{"compound": "α-cristobalite SiO2(101) surface with 4.9 NH2 groups per nm²", "system": "reaction aniline → NHPh* + H* (by N-H scission, opening one of the surface's Si-O bonds), in-plane cell area 1.63 nm², pressure of the gas 10 Pa", "method": "transition-state theory on rev-vdW-DF2//r2SCAN+rVV10", "remark": "this method missed its lab check on sticking probabilities; the product can fall back, so it assumes a further step that takes 1 s; the slab has a lower form; the surface is metastable, as it has a lower form; with estimated vibrations", "log10 of the net rate per site in s⁻¹ at 150 °C, ignoring competing reactions": -23.3, "log10 of the net rate per site in s⁻¹ at 250 °C, ignoring competing reactions": -21.6, "log10 of the net rate per site in s⁻¹ at 350 °C, ignoring competing reactions": -20.4, "log10 of the net rate per site in s⁻¹ at 450 °C, ignoring competing reactions": -19.5}